Calculated properties

[PBEsol] VAu3 (P4/nmm), (110) facet, 6.6 Å film: calculated band gap Eg = 0.0 eV